Q: What does r2SCAN on HSE06 geometries give for an aluminum-for-silicon substitution adjacent to a germanium-for-silicon substitution (AlSi–GeSi) in 4H-SiC (4H polytype, charge 0, spin 1/2, on the hexagonal site of Si and the hexagonal site of Si, about C1 symmetry, nucleus: Si with 4 C at 1.87 to 1.90 Å, 1.87 Å from the atom with the most spin) (remark: probably depends on the cell's size)?
A: The net spin on the atom (in its Voronoi cell) is 0.006 electrons.

Task: estimate the r2SCAN on HSE06 geometries result for a fluorine-for-oxygen substitution adjacent to an indium-for-hafnium substitution (FO–InHf) in monoclinic HfO2 (charge +1, spin 1/2, on the O site with 3 Hf at a mean 2.08 Å, about C1 symmetry, nucleus: Hf with 7 O at 2.04 to 2.26 Å, 2.26 Å from the atom with the most spin).
Answer: net spin on the atom (in its Voronoi cell) -0.011 electrons

Task: estimate the DD-PBE0 on HSE06 geometries result for a hafnium-for-zirconium substitution adjacent to a silicon-for-zirconium substitution (HfZr–SiZr) in m-ZrO2 (charge -1, spin 1/2, about C1 symmetry, nucleus: Hf with 7 O at 2.04 to 2.26 Å, part of the defect, 3.45 Å from the atom with the most spin).
Answer: net spin on the atom (in its Voronoi cell) 0.009 electrons

Q: What does r2SCAN on HSE06 geometries give for La on Zr's site next to Y on Zr's site in HfZrO4 in Pc (polar orthorhombic phase, Hf and Zr in alternate (001) planes, charge -1, spin 1/2, about C1 symmetry, nucleus: Hf with 7 O at 2.03 to 2.29 Å, 4.04 Å from the atom with the most spin) (remark: this charge is never the stable one)?
A: The net spin on the atom (in its Voronoi cell) is 0.007 electrons.

Task: estimate the r2SCAN on HSE06 geometries result for substitutional gold adjacent to substitutional tellurium (AuSi–TeSi) in diamond cubic Si in Fd-3m (charge 0, spin 1/2, about Cs symmetry, nucleus: Si with 4 Si at 2.34 to 2.36 Å, 5.77 Å from the atom with the most spin, mean of 2 alike).
Answer: net spin on the atom (in its Voronoi cell) 0.016 electrons

Q: What does hybrid DFT (HSE06) give for substitutional iron (FeC) in cubic diamond (C) (charge -1, spin 1/2, about C3v symmetry, nucleus: Fe with 4 C at 1.75 Å, part of the defect and with the most spin)?
A: The net spin on the atom (in its Voronoi cell) is 0.691 electrons, the net s spin on the atom (in its PAW sphere) is 0.006 electrons, the net p spin on the atom (in its PAW sphere) is 0.077 electrons and the net d spin on the atom (in its PAW sphere) is 0.588 electrons.

Q: What does DD-PBE0 on HSE06 geometries give for substitutional arsenic adjacent to a vacancy (AsGe–VGe) in diamond-cubic Ge (at the measured lattice, charge 0, spin 1/2, about Cs symmetry, nucleus: Ge with 3 Ge at 2.47 to 2.55 Å, 3.52 Å from the atom with the most spin, mean of 2 alike) (remark: probably depends on the cell's size; sensitive to the k-mesh)?
A: The net spin on the atom (in its Voronoi cell) is 0.043 electrons.